{"formula": "tetragonal TiO2", "sg": "P4_2/nmc, #137", "case": "in the unit cell of HfO2", "lab value": "unstrained TiO2 (anatase, I41/amd): hole mass = 0.8 m_e", "xc": "LDA+U", "reciprocal of the direction-averaged inverse hole effective mass [m_0]": 1.215}